{"formula": "L10 CoNi", "sg": "P4/mmm", "xc": "r²SCAN, from the Fermi surface", "average plasma frequency [eV]": 7.44}
{"formula": "trigonal Ag-Sn compound Ag₂Sn", "sg": "P3̄m1, trigonal", "xc": "r²SCAN+rVV10, from the Fermi surface", "average plasma frequency [eV]": 8.00}